DFT results

Boltzmann equation in r²SCAN+U gives In3VO6 (Ia-3) (temperature: 300, grain: 20) (remark: without scattering by spins) an orientation-averaged phonon thermal conductivity at T = 300 K from r²SCAN+U Boltzmann transport calculations of 2.07 W m⁻¹ K⁻¹, a r2SCAN+U BTE phonon thermal conductivity κ_ph in the direction of poorest heat conduction at 300 K of 2.07 W m⁻¹ K⁻¹, a κ_lat anisotropy ratio (max/min) at 300 K from BTE calculations using r2SCAN with a Hubbard U correction of 1.00 and an average lattice thermal conductivity at 300 K for a grain size of 20 nm (r2SCAN+U) of 1.68 W m⁻¹ K⁻¹.
DFT (r2SCAN) predicts that CaMgCu10 (Pmmm) has a formation energy from the elements of -0.06 eV atom⁻¹.
the Bethe-Salpeter equation for an X-ray absorption spectrum (on r²SCAN's bands) predicts that ZnGaPS (R3m) (remark: at one of S's 2 sites) has a S K-edge XANES first-peak cross section (BSE) of 0.29 Mb.
phonons alone in PBEsol, at 300 K gives Nb3P (I-4) an electron mean free path at 300 K of 1.3 nm.
r²SCAN+rVV10 predicts that the (131) surface of Y3InSe6 (Cmc21) has a surface energy γ of 0.69 J/m2.
DFT (PBEsol) predicts that Ti6SnSb (Pm-3) has a mass density of 6.36 g/cm^3, an energy above the lowest-energy combination of other phases of 3 meV/atom and a DOS at the Fermi level of 1.70 per eV per atom.
DFT (r2SCAN) predicts that TaAlB (Cmcm) has a net spin moment of 0.00 Bohr magnetons per atom.
hybrid DFT (HSE06) predicts that Zn4SeS3 (Pmm2) has a theoretical minimum direct band gap of 3.01 eV.